First-principles data

When Co₄RuNb (F4̄3m) (ε_biax = +1.5% in the (111) plane) is calculated with PBEsol, the net magnetic moment is 1.0 μB per atom.
We ran PBEsol on Ni₄Pt₃ (R3) and found that its net magnetic moment is 0.5 μB per atom.